LC-ωPBE-D3(BJ)/SMD//B3LYP-D4 run on the aqueous cleavage of the Si-O bond of Si(OH)3-OCH3 (a cluster model of deposited SiO2) by H3PO4, 3 further explicit waters, etchant at 1 mol/L, associative path (remark: this method missed its lab check; in ωB97M-V/SMD it lies below a neighboring minimum, so is no barrier from that side) finished: first transition-state free energy referenced to the reactants at infinite separation (silicon–oxygen bond formation, 25 °C) = 51.9 kJ/mol, relative Gibbs energy of TS3 (Si-O scission, 25 °C, separated reactants = 0) = 50.1 kJ/mol
r2SCAN-D4//ωB97X-D3(BJ) run on gas-phase silylation Ti(CH3)2Cp2 + Si2H6 → Ti(SiH3)(CH3)Cp2 + SiH3CH3 (remark: not checked against measurements) finished: 298 K reaction enthalpy = -49.2 kJ/mol